{"formula": "Si0.5Ge0.5(001)/SiO2 interface with Si0.5Ge0.5 pseudomorphically strained to Si", "case": "Si dangling bond (backed by two Si and one Ge, a centre of the Pb family) near the interface, 0.9 Å into the Si0.5Ge0.5 from interface 1, total charge 0, reaction: Si-H + H′2 → Si-H′ + HH′", "xc": "HISS", "remark": "one path at one site in one model; the products have a lower arrangement; the same calculation in HSE06 missed its lab check", "energy of the final configuration relative to an isolated uncharged passivated centre and one H2 molecule in vacuum [eV]": 0.20}
{"formula": "an O dangling bond (backed by three Hf) near the interface of amorphous HfO2 on monolayer WS2", "case": "1.8 Å into the amorphous HfO2 from interface 1, total charge 0, reaction: O-H + H′2 → O-H′ + HH′", "xc": "RPBE", "remark": "one path at one site in one model; an end point may not be fully relaxed; the path dips below its end; not checked against measurements", "energy of the final configuration relative to an isolated uncharged passivated centre and one H2 molecule in vacuum [eV]": 0.43}